DFT results

[PBEsol on HSE06 bands with spin–orbit coupling] Sc2InN3 [Immm]: mean mobility of electrons over crystal directions at 300 K = 315.9 cm2/V·s, electron mobility along the stress direction at 300 K = 344.2 cm2/V·s, μn (⊥ stress, avg., 300 K) = 301.7 cm2/V·s, μh (300 K, directional average) = 151.2 cm2/V·s, μh along the stress axis at 300 K = 132.2 cm2/V·s, mean hole mobility transverse to the applied stress at 300 K = 160.7 cm2/V·s
[LDA] V2MoO8 [Cmm2], +2% biaxial strain in the (001) plane, other dimensions held: E(ε) − E(0) = 14.44 meV per atom, half-trace of the in-plane stress tensor (compression negative) = 9.142 GPa
[HSE06+D3(BJ)] As2SeSCl2 [Pm]: largest normal-mode wavenumber at the simulation cell's Brillouin-zone center = 355.4 cm⁻¹
[OFR2] BaAl2B2O7 [R32] (remark: doubtful: it includes the strain energy of another functional's geometry): formation energy from the elements = -2.52 eV/atom
[GFN1-xTB (tight binding)] h-boron nitride [P6_3/mmc], uniaxial [11-20] strain of +1%, laterally clamped: E(ε) − E(0) = 2.374 meV per atom, uniaxial normal stress (compression negative) = 8.088 GPa
[PBEsol] BaLa2O4 [Fd-3m]: Hill-averaged Poisson ratio = 0.364, longitudinal wave speed cL in a polycrystal = 4.833 km/s, polycrystalline shear wave velocity = 2.231 km/s, elastic Debye temperature θD = 275.3 K
[HSE06] Zr3Au6Fe2Co [C2/m]: minimum optical phonon frequency ω_min at the Γ point (imaginary modes negative) = 50.64 cm⁻¹
[HSE06] HfOsCoGa [F-43m]: longitudinal wave speed cL in a polycrystal = 5.169 km/s, polycrystalline shear wave velocity = 2.925 km/s, elastic Debye temperature θD = 396.9 K